Computed values

tetragonal Mn₃O₄ (I4₁/a); r²SCAN+U; Bader partial charge averaged over Mn sites: 1.72 e; Bader partial charge averaged over O sites: -1.29 e
tetragonal Pd₄Pt₅Al₄ (I4/m); DFT-r2SCAN; imaginary dielectric function ε2 (interband only) at 0.5 eV: 59; imaginary dielectric function ε2 (interband only) at 0.75 eV: 67; imaginary dielectric function ε2 (interband only) at 1 eV: 40; imaginary dielectric function ε2 (interband only) at 1.25 eV: 31; imaginary dielectric function ε2 (interband only) at 1.5 eV: 31; imaginary dielectric function ε2 (interband only) at 2 eV: 20